Crystal; Symmetry; Method; Remark; Result
HfZr3O8; Amm2; DFT-PBEsol; doubtful; hole mass (harmonic mean over directions) 1.718 m_e
Cs2PbSnI6; Pmc21; DFT (LDA); -; longest distance from Pb to its first shell of neighbours 3.310 Å